Calculated properties

PBEsol run on Sb3AlGa2P2As4 (space group Cm) finished: formation energy referenced to the Cm phases of Sb3Ga3P2As4 and Sb3Al3P2As4 = 1.783 meV/atom